mixed H/I-terminated Si(100)-(2×1), made from the one-H-per-dimer-atom surface by replacing 1.7 H per nm² with I, removal of one surface atom as SiI2(g), surface area of 1.18 nm² per cell by r2SCAN+rVV10 (remark: not checked against measurements; an upper bound) => minimum removal energy over the sites sampled, any ligands coming from the surface 6.14 eV
O adsorbed on clean Cu(111), coverage 4.6 nm⁻², removal of one surface atom as Cu(g), surface area of 0.66 nm² per cell by rev-vdW-DF2//r2SCAN+rVV10 (remark: not checked against measurements; an upper bound) => minimum removal energy over the sites sampled, any ligands coming from the surface 4.49 eV
initially clean Ge(100)-p(2×2) with buckled dimers after adsorption of 4.7 Br atoms per nm², removal of one surface atom as GeBr(g), surface area of 1.28 nm² per cell by rev-vdW-DF2//r2SCAN+rVV10 (remark: not checked against measurements; an upper bound) => minimum removal energy over the sites sampled, any ligands coming from the surface 3.52 eV
initially bare monoclinic HfO2(-111), after adsorbing 5.3 HF per nm², removal of one surface atom as H2O(g), 1.31 nm² cell by r2SCAN+rVV10 (remark: not checked against measurements; a rebuilt layer, which a real surface needn't reach; an upper bound) => minimum removal energy over the sites sampled, any ligands coming from the surface 1.42 eV